* clean amorphous InGaZnO$_4$ surface, surface Ga atom (bonded to 3 O, and to C of the adsorbate; 1.8 Å below the adsorbate-free surface's top heavy atom) beside intact adsorbed CO, at a coverage of 0.86/nm²: r2SCAN+rVV10 (remark: one small patch, and a learned potential made the glass; a bond of the surface opens) length of the shortest gallium–oxygen bond 1.84 angstrom, length of the longest gallium–oxygen bond 1.93 angstrom, bond length between surface Ga and adsorbate C 2.03 angstrom